First-principles data

formula, space group, system, method, remark, substitution energy [eV]
Hf2Ta4C5, C2/m, "Si substituting for C (next to 6 Hf), 1 in 15", GGA-PBEsol, -, 1.39
rhombohedral Sc₄Ir₂PdZn, "R3̄m, no. 166", "Ag at the Zn position, 1 out of 4", LDA, doubtful: it includes the strain energy of another functional's geometry, 0.15
In2Al2N3P, Pm, "As substituting for N (site 1 of 3), 1 in 12", BEEF-vdW, doubtful: it includes the strain energy of another functional's geometry, 0.01
GaAl2BAs4, Pmm2, "Si substituting for Ga, 1 in 4", r²SCAN, -, 1.68
rock-salt CdS, "Fm3̄m, no. 225", "Fe at the Cd position, 1 out of 27", GGA-PBEsol, doubtful, 1.09
monoclinic ordered InAs₀.₆₂₅Sb₀.₃₇₅, "Pm, no. 6", "Ti at the In position (site 8 of 8), 1 out of 16", SevenNet-0+D3(BJ) (machine-learned potential), -, -0.08
tetragonal ScPd₅Si, "P4/mmm, no. 123", "Pb at the Si position, 1 out of 4", BEEF-vdW, doubtful: it includes the strain energy of another functional's geometry, 2.59
powellite (CaMoO₄), -, "Fe at the Ca position, 1 out of 4", BLYP, doubtful: it includes the strain energy of another functional's geometry, 6.47
orthorhombic Y₄Zn₃Al, "Pmmm, no. 47", "Ca at the Y position (next to 2 Al and 6 Zn), 1 out of 16", optB88-vdW, doubtful: it includes the strain energy of another functional's geometry, 0.24
trigonal TiMoTe₄, "P3̄m1, no. 164", "Bi at the Te position (site 1 of 4), 1 out of 24", r²SCAN+rVV10, -, 1.56
cubic Hf₂Rh, "Fd3̄m, no. 227", "Ti at the Hf position (6-fold site), 1 out of 16", MACE-MPA-0 (machine-learned potential), -, -0.08
tetragonal LaSc₂Ga₂, "I4/mmm, no. 139", "Zr at the Sc position, 1 out of 10", PET-OMat-S (machine-learned potential), -, 0.26